First-principles data

At the r²SCAN+rVV10 level, a single W adatom on Sn-substituted Ta(110) (Sn in 1/4 of the top layer) (remark: the added element's arrangement is assumed) shows a shortest distance to an Ta atom at the most stable adsorption site of 2.43 Å, a Δz from the clean surface's topmost atom, at the most stable binding site of 1.13 Å, a q<sub>Bader</sub> at the most stable adsorption site of -0.56 e and an adatom local spin magnetic moment, magnitude, by Hirshfeld analysis at the energetically most favorable site of 0.00 μB. According to rev-vdW-DF2, a single Ge adatom on bare θ-TaN(0001), ending in Ta has a minimum adatom–Ta distance at the TS of the lowest-barrier hop of 2.63 Å, an elevation above the unadsorbed surface's outermost atom at the activated state of the easiest hop of 2.12 Å, an atoms-in-molecules (AIM) charge at the saddle point of the minimum-barrier hop of -0.43 e and an unsigned Hirshfeld spin moment of the adatom in the transition state for the easiest hop of 0.00 μB. At the r²SCAN+rVV10 level, a single Ru adatom on one layer of pseudomorphic Ta on W(110) (remark: the added element's arrangement is assumed) shows a shortest distance to an Ta atom at the most stable adsorption site of 2.42 Å, a Δz from the clean surface's topmost atom, at the most stable binding site of 1.81 Å, a q<sub>Bader</sub> at the most stable adsorption site of -0.95 e and an adatom local spin magnetic moment, magnitude, by Hirshfeld analysis at the energetically most favorable site of 0.00 μB.